Simulation summary

Cr substituting for Mo (site 4 of 5) in TiNbMo5 (Fmm2) (10% Cr) was studied in DFT-HSE06, where its density of states within about 0.4 eV of the Fermi level equals 0.620 states/eV per atom.